Calculated properties

Within r2SCAN+U, Th2S3-type titanium sesquioxide is found to have a crystal density of 5.17 g/cm^3 and an E<sub>compound</sub> − E<sub>competing</sub> phases of 63 meV atom⁻¹. When Ti2O3 (hexagonal, R-3c) is measured, the density is 4.6 g/cm³ (theoretical density). Within HSE, ZnGaAlTeSe<sub>3</sub> [P1] is found to have a calculated energy band gap of 2.37 eV. the ScZrN<sub>2</sub>(110) surface [P4/mmm] was studied in r²SCAN, where its WF equals 2.04 eV. Within GGA-PBEsol, La3Zr4Ti2N9 [C2/m] is found to have a K<sub>0</sub> of 211 GPa. KErSi<sub>2</sub>O<sub>6</sub> [C2/c] was studied in r²SCAN, where its volume per atom equals 12.9 Å³/atom. the CaY<sub>3</sub>ZnInSe<sub>8</sub>(01-12) surface [R3m] was studied in r2SCAN+rVV10, where its E<sub>surf</sub> equals 0.58 J m⁻². ReOsB<sub>3</sub> [Pnnm] was studied in r²SCAN, where its crystal density equals 14.18 g/cm^3, its E<sub>compound</sub> − E<sub>competing</sub> phases equals 11 meV atom⁻¹, its cohesion energy equals 7.22 eV/atom and its total DOS at the Fermi energy equals 0.20 per eV per atom. Ti<sub>2</sub>Cr<sub>2</sub>C<sub>3</sub> [C2/m] was studied in r²SCAN, where its crystal density equals 5.32 g/cm^3, its E<sub>compound</sub> − E<sub>competing</sub> phases equals 27 meV atom⁻¹, its cohesion energy equals 6.13 eV/atom and its total DOS at the Fermi energy equals 0.44 per eV per atom. TlBaCaY(C<sub>2</sub>O<sub>4</sub>)<sub>4</sub>·8H<sub>2</sub>O [I-4] was studied in r2SCAN+rVV10, where its formation enthalpy equals -1.50 eV/atom. Within r2SCAN, against HSE06's band edges, O on N's site in BeGeN2 [Pna21] is found to have a donor transition level below the conduction band minimum of 1.45 eV, an acceptor transition level relative to the valence band maximum of 3.57 eV and a deepest defect level measured from the nearest band edge of 1.45 eV. MgNiSiO4 [Imma] was studied in HSE, where its largest site-resolved magnetic moment equals 1.71 μB, its μ_0M_s equals 0.00 T and its energetic preference for ferromagnetism over the lowest-lying alternative ordering equals -6 meV per magnetic atom. Within HSE, LiMn<sub>11</sub>Ge<sub>11</sub>O<sub>33</sub>(CO<sub>3</sub>) [P1] is found to have a crystal density of 4.52 g/cm^3 and an E<sub>compound</sub> − E<sub>competing</sub> phases of 37 meV atom⁻¹. Within HSE06+D3, Sn2TeI2 [R-3m] is found to have a calculated direct band gap of 1.13 eV, a calculated electronic band gap E<sub>g</sub> with SOC included of 0.94 eV, a crystal density of 5.80 g/cm^3 and an E<sub>compound</sub> − E<sub>competing</sub> phases of 21 meV atom⁻¹. the PbLa<sub>7</sub>GaAl<sub>7</sub>O<sub>24</sub>(01-2) surface [P1] was studied in r²SCAN (remark: may be polar), where its E<sub>surf</sub> equals 1.59 J m⁻². ZrTe (zirconium monotelluride) [I4<sub>1</sub>md] was studied in r2SCAN+rVV10, where its net magnetic moment μ equals 0.00 μ_B/atom. Within r²SCAN, ThN2 [C2/m] is found to have a shear modulus μ of 64 GPa and a tensile modulus of 167 GPa. Ag<sub>31</sub>Pb<sub>2</sub>Cu<sub>16</sub>O<sub>4</sub>(PO<sub>4</sub>)<sub>15</sub> [P1] was studied in r²SCAN, where its minimum VB1–VB2 splitting over states near the VBM equals 0.03 eV and its absolute VBM offset between spin channels equals 0.00 eV. Within r2SCAN+rVV10, TlSc3S5 [Pnma] is found to have a crystal density of 4.06 g/cm^3, an E<sub>compound</sub> − E<sub>competing</sub> phases of 0 meV atom⁻¹ and a cohesion energy of 5.32 eV/atom. Within r2SCAN+rVV10, Li4Zn2GaVS8 [C2] is found to have a formation enthalpy of -1.13 eV/atom. the Sn<sub>2</sub>Nb<sub>2</sub>O<sub>7</sub>(11-1) surface [C2/c] was studied in r2SCAN+rVV10, where its E<sub>surf</sub> equals 0.79 J m⁻². the Cu<sub>4</sub>MgBeSi<sub>2</sub>Te<sub>8</sub>(111) surface [P-4] was studied in r2SCAN+rVV10 (remark: may be polar), where its E<sub>surf</sub> equals 0.58 J m⁻². Within r2SCAN+rVV10, Ni<sub>5</sub>Zn<sub>3</sub>GaAs [R3m] is found to have a volume per atom of 11.7 Å³/atom. IrPd<sub>2</sub>Al<sub>2</sub>Bi [P4/nmm] (compare: mixture) was studied in PBEsol against the same mixture relaxed again, where its energy above the competing phase assemblage at the GGA-PBEsol level equals 48 meV atom⁻¹. AgCl6Cs2Tl [Fm-3m] was studied in r2SCAN+rVV10, where its formation enthalpy equals -1.55 eV/atom.